Q: What does TASK give for Pb5Mg2S5Se2 (space group Cm)?
A: The me* is 0.30 mₑ.

Task: estimate the rMGGAC result for GaSeS (space group P1).
Answer: me* 0.49 mₑ

Q: What does r²SCAN+D3(BJ) give for AuAgK2Te2 (space group C2/m)?
A: The me* is 0.36 mₑ.

Q: What does rVV10 give for C18H16N2O4 (space group P-1) (ε_biax = -3% in the (100) plane) (remark: doubtful)?
A: The me* is 1.83 mₑ.

Task: estimate the DFT-PBEsol result for cubic perovskite PbSnO3 (space group Pm-3m).
Answer: me* 0.24 mₑ

Q: What does rSCAN give for CdRbK3P2 (space group R3m)?
A: The me* is 0.28 mₑ.

Q: What does DFT-PBEsol give for CsRbLa2O4 (space group P-6m2) (-1% uniaxial strain along [1-100]) (remark: doubtful)?
A: The me* is 0.62 mₑ.

Task: estimate the DFT (r2SCAN) result for CaO (space group P63/mmc).
Answer: me* 0.83 mₑ
In experiments on CaO (phase not stated), the electron mass is 0.5 m_e (700 K, Hall mobility).

Task: estimate the hybrid DFT (HSE06) result for Be3MgGe4P8 (space group C2) (ε_biax = -2.25% in the (001) plane).
Answer: me* 0.34 mₑ

Task: estimate the DFT (LDA) result for ZrGe3O8 (space group C2/m).
Answer: me* 0.33 mₑ

Task: estimate the DFT (r2SCAN) result for Zn4SSe3 (space group Pmm2).
Answer: me* 0.14 mₑ

Q: What does r²SCAN+D3(BJ) give for C6H16O14 (space group P-1) (at a pressure of 4 GPa)?
A: The me* is 0.68 mₑ.